{"compound": "Zr4TiFe5", "space_group": "P4/mmm", "method": "r²SCAN", "Re(ε) at 633 nm": 2.9, "imaginary part of the dielectric function at 633 nm": 18}
{"compound": "CaCu4As2 (calcium copper arsenide)", "space_group": "P42/mnm", "method": "r²SCAN", "ε2^inter(3 eV)": 11, "ε2^inter(5 eV)": 7.1}